Task: estimate the G0W0@ωB97X-D3(BJ)//ωB97X-D3(BJ) result for gaseous SiHFClBr (name: bromochlorofluorosilane).
Answer: binding energy of the occupied level numbered 1 from the HOMO, degenerate sets counted once 11.6 eV, binding energy of the occupied level numbered 2 from the HOMO, degenerate sets counted once 12.5 eV, binding energy of the occupied level numbered 3 from the HOMO, degenerate sets counted once 13.0 eV, binding energy of the occupied level numbered 4 from the HOMO, degenerate sets counted once 13.9 eV, binding energy of the occupied level numbered 5 from the HOMO, degenerate sets counted once 14.3 eV and binding energy of the occupied level numbered 6 from the HOMO, degenerate sets counted once 16.7 eV

Q: What does G0W0@ωB97X-D3(BJ)//ωB97X-D3(BJ) give for gaseous Nb(OMe)2 (name: dimethoxoniobium) (remark: not checked against measurements)?
A: The binding energy of the occupied level numbered 1 from the HOMO, degenerate sets counted once is 6.9 eV, the binding energy of the occupied level numbered 2 from the HOMO, degenerate sets counted once is 7.1 eV, the binding energy of the occupied level numbered 3 from the HOMO, degenerate sets counted once is 10.5 eV, the binding energy of the occupied level numbered 4 from the HOMO, degenerate sets counted once is 11.2 eV, the binding energy of the occupied level numbered 5 from the HOMO, degenerate sets counted once is 14.4 eV and the binding energy of the occupied level numbered 6 from the HOMO, degenerate sets counted once is 15.4 eV.

Task: estimate the G0W0@ωB97X-D3(BJ)//ωB97X-D3(BJ) result for gaseous AlBr3(OMe2) (name: tribromo(dimethyl ether)aluminium).
Answer: binding energy of the occupied level numbered 1 from the HOMO, degenerate sets counted once 10.1 eV

Task: estimate the G0W0@ωB97X-D3(BJ)//ωB97X-D3(BJ) result for gaseous Ru(CO)3(CNMe) (name: tricarbonyl(methyl isocyanide)ruthenium) (remark: not checked against measurements).
Answer: binding energy of the occupied level numbered 1 from the HOMO, degenerate sets counted once 7.4 eV, binding energy of the occupied level numbered 2 from the HOMO, degenerate sets counted once 8.3 eV, binding energy of the occupied level numbered 3 from the HOMO, degenerate sets counted once 9.2 eV, binding energy of the occupied level numbered 4 from the HOMO, degenerate sets counted once 13.3 eV, binding energy of the occupied level numbered 5 from the HOMO, degenerate sets counted once 13.4 eV and binding energy of the occupied level numbered 6 from the HOMO, degenerate sets counted once 13.9 eV

Q: What does G0W0@ωB97X-D3(BJ)//ωB97X-D3(BJ) give for gaseous HfCp2F2 (name: bis(cyclopentadienyl)difluorohafnium) (remark: not checked against measurements)?
A: The binding energy of the occupied level numbered 1 from the HOMO, degenerate sets counted once is 8.8 eV, the binding energy of the occupied level numbered 2 from the HOMO, degenerate sets counted once is 9.3 eV, the binding energy of the occupied level numbered 3 from the HOMO, degenerate sets counted once is 9.3 eV, the binding energy of the occupied level numbered 4 from the HOMO, degenerate sets counted once is 9.9 eV, the binding energy of the occupied level numbered 5 from the HOMO, degenerate sets counted once is 13.0 eV and the binding energy of the occupied level numbered 6 from the HOMO, degenerate sets counted once is 13.2 eV.

Task: estimate the G0W0@ωB97X-D3(BJ)//ωB97X-D3(BJ) result for gaseous W(NH2)2 (name: diamidotungsten) (remark: not checked against measurements; a ground state's spin is unsure).
Answer: binding energy of the occupied level numbered 1 from the HOMO, degenerate sets counted once 7.3 eV, binding energy of the occupied level numbered 2 from the HOMO, degenerate sets counted once 7.4 eV, binding energy of the occupied level numbered 3 from the HOMO, degenerate sets counted once 7.8 eV, binding energy of the occupied level numbered 4 from the HOMO, degenerate sets counted once 8.2 eV, binding energy of the occupied level numbered 5 from the HOMO, degenerate sets counted once 9.6 eV and binding energy of the occupied level numbered 6 from the HOMO, degenerate sets counted once 9.9 eV

Task: estimate the G0W0@ωB97X-D3(BJ)//ωB97X-D3(BJ) result for gaseous GaH(NMe2)2 (name: bis(dimethylamido)hydridogallium).
Answer: binding energy of the occupied level numbered 1 from the HOMO, degenerate sets counted once 8.0 eV

Q: What does G0W0@ωB97X-D3(BJ)//ωB97X-D3(BJ) give for gaseous MnS (name: manganese monosulfide) (remark: not checked against measurements)?
A: The binding energy of the occupied level numbered 1 from the HOMO, degenerate sets counted once is 8.1 eV, the binding energy of the occupied level numbered 2 from the HOMO, degenerate sets counted once is 8.4 eV, the binding energy of the occupied level numbered 3 from the HOMO, degenerate sets counted once is 9.3 eV, the binding energy of the occupied level numbered 4 from the HOMO, degenerate sets counted once is 9.7 eV, the binding energy of the occupied level numbered 5 from the HOMO, degenerate sets counted once is 12.4 eV and the binding energy of the occupied level numbered 6 from the HOMO, degenerate sets counted once is 12.6 eV.

Q: What does G0W0@ωB97X-D3(BJ)//ωB97X-D3(BJ) give for gaseous TiCl4(PMe3) (name: tetrachloro(trimethylphosphine)titanium) (remark: not checked against measurements)?
A: The binding energy of the occupied level numbered 1 from the HOMO, degenerate sets counted once is 9.4 eV, the binding energy of the occupied level numbered 2 from the HOMO, degenerate sets counted once is 10.7 eV, the binding energy of the occupied level numbered 3 from the HOMO, degenerate sets counted once is 11.3 eV, the binding energy of the occupied level numbered 4 from the HOMO, degenerate sets counted once is 12.2 eV, the binding energy of the occupied level numbered 5 from the HOMO, degenerate sets counted once is 12.4 eV and the binding energy of the occupied level numbered 6 from the HOMO, degenerate sets counted once is 12.8 eV.

Task: estimate the G0W0@ωB97X-D3(BJ)//ωB97X-D3(BJ) result for gaseous Zr(MeCp)2(OMe) (name: methoxobis(methylcyclopentadienyl)zirconium) (remark: not checked against measurements).
Answer: binding energy of the occupied level numbered 1 from the HOMO, degenerate sets counted once 5.5 eV, binding energy of the occupied level numbered 2 from the HOMO, degenerate sets counted once 7.9 eV, binding energy of the occupied level numbered 3 from the HOMO, degenerate sets counted once 8.5 eV, binding energy of the occupied level numbered 4 from the HOMO, degenerate sets counted once 8.8 eV, binding energy of the occupied level numbered 5 from the HOMO, degenerate sets counted once 9.0 eV and binding energy of the occupied level numbered 6 from the HOMO, degenerate sets counted once 9.9 eV

Q: What does G0W0@ωB97X-D3(BJ)//ωB97X-D3(BJ) give for gaseous AlMeBr2 (name: dibromo(methyl)aluminium)?
A: The binding energy of the occupied level numbered 1 from the HOMO, degenerate sets counted once is 10.8 eV.

Task: estimate the G0W0@ωB97X-D3(BJ)//ωB97X-D3(BJ) result for gaseous Mo(acac) (name: (acetylacetonato)molybdenum) (remark: not checked against measurements; a ground state's spin is unsure).
Answer: binding energy of the occupied level numbered 1 from the HOMO, degenerate sets counted once 5.8 eV, binding energy of the occupied level numbered 2 from the HOMO, degenerate sets counted once 7.8 eV, binding energy of the occupied level numbered 3 from the HOMO, degenerate sets counted once 8.1 eV, binding energy of the occupied level numbered 4 from the HOMO, degenerate sets counted once 9.0 eV, binding energy of the occupied level numbered 5 from the HOMO, degenerate sets counted once 9.3 eV and binding energy of the occupied level numbered 6 from the HOMO, degenerate sets counted once 10.2 eV

Task: estimate the G0W0@ωB97X-D3(BJ)//ωB97X-D3(BJ) result for gaseous SiEtF3 (name: ethyltrifluorosilane).
Answer: binding energy of the occupied level numbered 1 from the HOMO, degenerate sets counted once 12.3 eV, binding energy of the occupied level numbered 2 from the HOMO, degenerate sets counted once 13.5 eV, binding energy of the occupied level numbered 3 from the HOMO, degenerate sets counted once 13.9 eV, binding energy of the occupied level numbered 4 from the HOMO, degenerate sets counted once 15.4 eV, binding energy of the occupied level numbered 5 from the HOMO, degenerate sets counted once 15.5 eV and binding energy of the occupied level numbered 6 from the HOMO, degenerate sets counted once 15.7 eV

Q: What does G0W0@ωB97X-D3(BJ)//ωB97X-D3(BJ) give for gaseous InCl(NH2)2 (name: diamidochloroindium)?
A: The binding energy of the occupied level numbered 1 from the HOMO, degenerate sets counted once is 9.7 eV.

Q: What does G0W0@ωB97X-D3(BJ)//ωB97X-D3(BJ) give for gaseous GeCl3(OtBu) (name: (tert-butoxy)trichlorogermane)?
A: The binding energy of the occupied level numbered 1 from the HOMO, degenerate sets counted once is 11.0 eV, the binding energy of the occupied level numbered 2 from the HOMO, degenerate sets counted once is 11.4 eV, the binding energy of the occupied level numbered 3 from the HOMO, degenerate sets counted once is 12.0 eV, the binding energy of the occupied level numbered 4 from the HOMO, degenerate sets counted once is 12.1 eV, the binding energy of the occupied level numbered 5 from the HOMO, degenerate sets counted once is 12.5 eV and the binding energy of the occupied level numbered 6 from the HOMO, degenerate sets counted once is 12.6 eV.

Task: estimate the G0W0@ωB97X-D3(BJ)//ωB97X-D3(BJ) result for gaseous BS (name: boron monosulfide) (remark: not checked against measurements).
Answer: binding energy of the occupied level numbered 1 from the HOMO, degenerate sets counted once 11.4 eV, binding energy of the occupied level numbered 2 from the HOMO, degenerate sets counted once 11.6 eV, binding energy of the occupied level numbered 3 from the HOMO, degenerate sets counted once 14.3 eV, binding energy of the occupied level numbered 4 from the HOMO, degenerate sets counted once 15.1 eV and binding energy of the occupied level numbered 5 from the HOMO, degenerate sets counted once 22.9 eV

Q: What does G0W0@ωB97X-D3(BJ)//ωB97X-D3(BJ) give for gaseous SiH3(OEt) (name: ethoxysilane)?
A: The binding energy of the occupied level numbered 1 from the HOMO, degenerate sets counted once is 10.9 eV, the binding energy of the occupied level numbered 2 from the HOMO, degenerate sets counted once is 11.6 eV, the binding energy of the occupied level numbered 3 from the HOMO, degenerate sets counted once is 12.7 eV, the binding energy of the occupied level numbered 4 from the HOMO, degenerate sets counted once is 12.7 eV, the binding energy of the occupied level numbered 5 from the HOMO, degenerate sets counted once is 13.9 eV and the binding energy of the occupied level numbered 6 from the HOMO, degenerate sets counted once is 14.9 eV.

Task: estimate the G0W0@ωB97X-D3(BJ)//ωB97X-D3(BJ) result for gaseous acnac (name: the neutral radical of the 4-methylamino-3-penten-2-onato ligand) (remark: not checked against measurements).
Answer: binding energy of the occupied level numbered 1 from the HOMO, degenerate sets counted once 8.9 eV, binding energy of the occupied level numbered 2 from the HOMO, degenerate sets counted once 9.7 eV, binding energy of the occupied level numbered 3 from the HOMO, degenerate sets counted once 9.9 eV, binding energy of the occupied level numbered 4 from the HOMO, degenerate sets counted once 9.9 eV, binding energy of the occupied level numbered 5 from the HOMO, degenerate sets counted once 10.1 eV and binding energy of the occupied level numbered 6 from the HOMO, degenerate sets counted once 10.8 eV

Task: estimate the G0W0@ωB97X-D3(BJ)//ωB97X-D3(BJ) result for gaseous GeMe(CF3) (name: methyl(trifluoromethyl)germanium).
Answer: binding energy of the occupied level numbered 1 from the HOMO, degenerate sets counted once 9.5 eV, binding energy of the occupied level numbered 2 from the HOMO, degenerate sets counted once 11.3 eV, binding energy of the occupied level numbered 3 from the HOMO, degenerate sets counted once 14.6 eV, binding energy of the occupied level numbered 4 from the HOMO, degenerate sets counted once 14.7 eV, binding energy of the occupied level numbered 5 from the HOMO, degenerate sets counted once 14.7 eV and binding energy of the occupied level numbered 6 from the HOMO, degenerate sets counted once 15.4 eV

Task: estimate the G0W0@ωB97X-D3(BJ)//ωB97X-D3(BJ) result for gaseous BH3(py) (name: trihydrido(pyridine)boron).
Answer: binding energy of the occupied level numbered 1 from the HOMO, degenerate sets counted once 9.9 eV, binding energy of the occupied level numbered 2 from the HOMO, degenerate sets counted once 10.5 eV, binding energy of the occupied level numbered 3 from the HOMO, degenerate sets counted once 10.6 eV, binding energy of the occupied level numbered 4 from the HOMO, degenerate sets counted once 11.9 eV, binding energy of the occupied level numbered 5 from the HOMO, degenerate sets counted once 12.2 eV and binding energy of the occupied level numbered 6 from the HOMO, degenerate sets counted once 14.0 eV

Task: estimate the G0W0@ωB97X-D3(BJ)//ωB97X-D3(BJ) result for gaseous InCl2(NC4H8) (name: dichloro(pyrrolidino)indium).
Answer: binding energy of the occupied level numbered 1 from the HOMO, degenerate sets counted once 8.8 eV

Task: estimate the G0W0@ωB97X-D3(BJ)//ωB97X-D3(BJ) result for gaseous AlH3(NMe3) (name: trihydrido(trimethylamine)aluminium).
Answer: binding energy of the occupied level numbered 1 from the HOMO, degenerate sets counted once 10.1 eV

Task: estimate the G0W0@ωB97X-D3(BJ)//ωB97X-D3(BJ) result for gaseous BH3 (name: borane).
Answer: binding energy of the occupied level numbered 1 from the HOMO, degenerate sets counted once 13.4 eV and binding energy of the occupied level numbered 2 from the HOMO, degenerate sets counted once 18.3 eV

Task: estimate the G0W0@ωB97X-D3(BJ)//ωB97X-D3(BJ) result for gaseous TaF5(NH3) (name: amminepentafluorotantalum) (remark: not checked against measurements).
Answer: binding energy of the occupied level numbered 1 from the HOMO, degenerate sets counted once 13.9 eV, binding energy of the occupied level numbered 2 from the HOMO, degenerate sets counted once 14.1 eV, binding energy of the occupied level numbered 3 from the HOMO, degenerate sets counted once 14.8 eV, binding energy of the occupied level numbered 4 from the HOMO, degenerate sets counted once 15.3 eV, binding energy of the occupied level numbered 5 from the HOMO, degenerate sets counted once 15.6 eV and binding energy of the occupied level numbered 6 from the HOMO, degenerate sets counted once 16.4 eV